r²SCAN+rVV10 gives a surface Si atom (bonded to 2 F and 2 Si; 1.5 Å below the adsorbate-free surface's top heavy atom) beside intact adsorbed MoO2Cl2 on Si(100)-(2×1) with the dangling bond of every dimer atom saturated by one F (θ = 0.85 nm⁻²) (remark: a bond of the surface opens) a shortest Si-F bond distance of 1.59 Å, a length of the longest silicon–fluorine bond of 1.60 Å, a shortest Si–Si bond length of 2.33 Å and a maximum Si–Si bond length of 2.34 Å.

r²SCAN+rVV10 predicts that a Si atom (bonded to 4 F, and to W of the surface) of intact adsorbed SiF4 on clean (110) surface of tungsten (θ = 0.88 nm⁻²) (remark: partly dissociated, with a bond stretched by over 18%; at best metastable, as a reacted form is lower) has a shortest Si-F bond distance of 1.58 Å, a length of the longest silicon–fluorine bond of 1.84 Å, an interatomic distance of the Si-W bond (adsorbate to substrate) of 2.55 Å and a height along the surface normal, measured from the adsorbate-free slab's topmost heavy atom of 2.2 Å.